| Formula | Symmetry | Case | Method | Remark | Result |
|---|---|---|---|---|---|
| La2MgN | R3m | - | r2SCAN+rVV10 | - | quadrupole asymmetry parameter for magnesium 0.00; quadrupole asymmetry parameter for nitrogen 0.00 |
| Pd5Au2Bi | I4/mmm | - | r²SCAN | - | gold electric field gradient (Vzz) 2.42 ×10²¹ V/m²; quadrupole asymmetry parameter for gold 0.00; Au quadrupolar coupling constant CQ (absolute value) 32.0 MHz; highest NQR transition frequency for Au 16.0 MHz |
| C2/c BiVO4(010) on R-3 ZnPdF6(01-12) | - | - | r2SCAN+rVV10 with HSE06 band edges | this method missed its lab check | conduction band lineup (BiVO4 measured from ZnPdF6) 0.82 eV |
| SnTcF6 | R-3 | - | r2SCAN + spin-orbit coupling | - | Tc orbital moment for magnetization along the c axis -0.051 μB; F orbital moment for magnetization along the c axis 0.003 μB; technetium orbital moment m_orb for S ∥ a -0.054 μB; fluorine orbital moment m_orb for S ∥ a 0.003 μB |
| HgCrF6 | P-1 | - | r2SCAN+U | - | hole eff. mass (18° from [011]) 2.3 m₀; hole eff. mass (21° from [1−11]) 4.2 m₀; mh* (7° from a*) 9.0 m₀ |
| MnN | Pmmn | - | r²SCAN | - | Weiss temperature -404 K |
| LaSi3N5 | P212121 | - | r²SCAN | - | electron effective mass including polaronic renormalisation 7.9 m₀ |
| CuPd(110) on TiO2(100) (rutile structure) | - | - | r2SCAN+rVV10 | this method failed a lab check: a work of adhesion's change between two substrates | work of interfacial separation per unit area 0.93 J m⁻²; effective work of adhesion min(W_sep, 2γ_metal) 0.93 J m⁻² |
| amorphous AlO0.6N0.6/GaN | - | - | r²SCAN | a learned potential made the glass | density of the dielectric 3.007 g/cm³; insulator ε∞ 3.534 |
| Ba4P2O | Cmce | p-type conduction | HSE06 + spin-orbit coupling | - | max. power factor/τ (T = 600 K) 28 ×10¹⁰ W/(m K² s); max. power factor/τ (T = 900 K) 37 ×10¹⁰ W/(m K² s) |
| SmAu2Si2 | I4/mmm | 197Au Mössbauer spectroscopy | r²SCAN | - | Mössbauer quadrupole splitting of gold -1.27 mm/s; gold electric field gradient (Vzz) -11.9 ×10²¹ V/m²; quadrupole asymmetry parameter for gold 0.00 |
| Fe4Ni15Rh | P4/mmm | - | r2SCAN + spin-orbit coupling | - | Rh orbital moment for magnetization along the c axis 0.081 μB; rhodium orbital moment m_orb for S ∥ a 0.094 μB |